amorphous phase of InGaZnO$_{4}$ (3 K/ps quench), In atom (bonded to 5 O; to 6 O without the defect; 3.93 Å from the defect) at an O vacancy holding two H (charge 0; as two H on metals; the missing O was bonded to 1 In, 1 Ga and 1 Zn; nearest metals Zn at 2.1 Å, In at 2.1 Å, Zn at 2.7 Å, Ga at 3.0 Å and Ga at 3.1 Å) by LAK on r2SCAN geometries (remark: such values missed their lab check, which had only other elements; a learned potential made the glass; the sign means little, as η is near 1) -> ¹¹⁵In nuclear quadrupole coupling constant (C_Q) -297 MHz